Calculated properties

Y2IrSi (Amm2) by LDA -> N(E) within ~0.2 eV of EF 0.654 states/eV per atom, average Fermi velocity 3.160 10⁵ m/s
MoTiSi₂ (C2/m, No. 12) by PBEsol -> N(E) within ~0.2 eV of EF 0.645 states/eV per atom, average Fermi velocity 4.587 10⁵ m/s, arithmetic mean of the Voigt and Reuss shear moduli 70.47 GPa, Young's modulus (Voigt–Reuss–Hill average) 186.6 GPa, direction-averaged Drude plasma frequency 5.683 eV, mean ρ0 × λ over crystal directions 8.421 10⁻¹⁶ Ω m²